DFT results

Q: What does r²SCAN give for orthorhombic GeW<sub>2</sub> (Pmma, #51)?
A: The net magnetic moment μ is 0.00 Bohr magnetons per atom.

Q: What does r²SCAN give for rhombohedral Al<sub>3</sub>CuO<sub>6</sub> (R-3, #148)?
A: The net magnetic moment μ is 0.00 Bohr magnetons per atom.

Task: estimate the r²SCAN result for tetragonal Au<sub>6</sub>MnZn (P4/mbm, #127).
Answer: net magnetic moment μ 0.00 Bohr magnetons per atom

Task: estimate the r²SCAN result for hexagonal Be<sub>3</sub>O<sub>4</sub>Sr (P-62c, #190).
Answer: net magnetic moment μ 0.00 Bohr magnetons per atom

Task: estimate the r²SCAN result for ZrB3 (P-62m).
Answer: net magnetic moment μ 0.00 Bohr magnetons per atom

Q: What does r2SCAN+rVV10 give for Zr(CO3)2 (Amm2)?
A: The net magnetic moment μ is 0.00 Bohr magnetons per atom.

Task: estimate the r²SCAN result for tetragonal SiVY (P4/nmm, #129).
Answer: net magnetic moment μ 0.20 Bohr magnetons per atom

Task: estimate the r2SCAN+U result for triclinic NiO<sub>6</sub>Sc<sub>3</sub> (P1, #1) (remark: the magnetic order is undecided).
Answer: net magnetic moment μ 0.10 Bohr magnetons per atom

Task: estimate the PBEsol result for MnFeRu2 (Ama2).
Answer: net magnetic moment μ 0.01 Bohr magnetons per atom

Q: What does r2SCAN+U give for monoclinic CrCuGaO<sub>4</sub> (C2/c, #15)?
A: The net magnetic moment μ is 0.29 Bohr magnetons per atom.

Q: What does r²SCAN give for Na2Fe3Si3 (P21/m)?
A: The net magnetic moment μ is 0.00 Bohr magnetons per atom.

Task: estimate the r2SCAN+rVV10 result for PtY<sub>2</sub>P<sub>2</sub>S (No. 1) (remark: the magnetic order is undecided).
Answer: net magnetic moment μ 0.03 Bohr magnetons per atom

Task: estimate the r²SCAN result for hexagonal OsW (P-6m2, #187).
Answer: net magnetic moment μ 0.00 Bohr magnetons per atom

Q: What does r²SCAN give for beta-MoGe2 (I4/mmm)?
A: The net magnetic moment μ is 0.00 Bohr magnetons per atom.

Q: What does HSEsol give for K2ZnSb2Te5 (P21/m)?
A: The net magnetic moment μ is 0.00 Bohr magnetons per atom.

Task: estimate the HSE06 result for rhombohedral CaO<sub>24</sub>Re<sub>4</sub>V<sub>6</sub> (R-3, #148).
Answer: net magnetic moment μ 0.00 Bohr magnetons per atom